Calculated properties

Q: What does OFR2 give for the neutral point defect V_{In} (site 2 of 2) in In4Al3Sb7 (Imm2, #44) (28-atom host supercell, chemical potentials taken from the elemental phases) (remark: doubtful: it includes the strain energy of another functional's geometry)?
A: The E_form is 2.83 eV.

Task: estimate the HSE result for the neutral point defect V_{Ti} (site 1 of 2) in Ti3Ir (Immm, #71) (Ti-rich case, periodic cell with 36 atoms) (remark: doubtful: it includes the strain energy of another functional's geometry).
Answer: E_form 3.75 eV